{"formula": "Sc₂CuAgSe₄", "sg": "Cm", "case": "at 6 GPa", "xc": "r²SCAN", "remark": "without LO-TO splitting", "highest optical phonon frequency at Γ [1/cm]": 300}